Simulation summary

- amorphous Ga-Zn oxide (Ga:Zn = 1:5), Zn atom (bonded to 4 O; 3.64 Å from the defect) at an O vacancy (charge +2; the missing O was bonded to 1 Ga and 2 Zn; nearest metals Zn at 2.0 Å, Zn at 2.7 Å, Ga at 2.7 Å, Zn at 2.8 Å and Zn at 3.0 Å): LAK on r2SCAN geometries (remark: such values missed their lab check; a learned potential made the glass; includes a lasting rearrangement of the glass; the sign means little, as η is near 1) ⁶⁷Zn NMR quadrupolar coupling parameter C_Q -11.8 MHz